Formula	Symmetry	System	Functional	Remark	Result
HfTiPdZn	P4mm	3 + 3 superlattice	DFT (PBEsol)	-	formation enthalpy -0.39 eV/atom
CdSiSeTe2	-	sheet, two layers, parallel, Te over Si	DFT (PBEsol)	doubtful	work function 4.48 eV
CoBr2	-	sheet, two layers, parallel, Br over a deeper Br	rev-vdW-DF2	-	E_vac − E_CBM 5.99 eV
TiSe2	-	free-standing 2D crystal, two layers, parallel, Se over Ti	DFT-LDA	-	average DOS within approximately ±0.2 eV of the Fermi level 0.299 states/eV per atom
InTe	-	free-standing 2D crystal, two layers, turned 180°, Te over Te	r²SCAN+D3(BJ)	-	E_vac − E_VBM 5.44 eV
MgZnSn2O6	Pm	1 + 1 superlattice	SevenNet-0+D3(BJ) (machine-learned potential)	-	Voigt–Reuss–Hill shear modulus 42.59 GPa; modulus of elasticity (Hill average) 117.1 GPa; Poisson's ratio (Voigt–Reuss–Hill average) 0.375; longitudinal wave speed cL in a polycrystal 6.023 km/s; vt (polycrystal) 2.694 km/s; Debye temperature (elastic) 395.5 K
Ga2PAs	Pmn2_1	-	DFT (PBE)	-	mh* (harmonic average over directions) 0.124 m_e
MnFeNi	I4mm	-	WC	not the ground state	theoretical band gap 0.00 eV